At the hybrid DFT (HSE06) level, CoAu4Ni2Cu (P4mm) (remark: doubtful: the cell isn't fully relaxed) shows a net magnetization of 0.58 μ_B/atom.